DFT results

Within r2SCAN, a 2D sheet of ordered Hf₀.₅Zr₀.₅VS₁.₅Se₂.₅ (remark: doubtful: it includes the strain energy of another functional's geometry) is found to have an energy of mixing from Hf2V2S3Se5 and Zr2V2S3Se5 as such sheets of 0.759 meV/atom.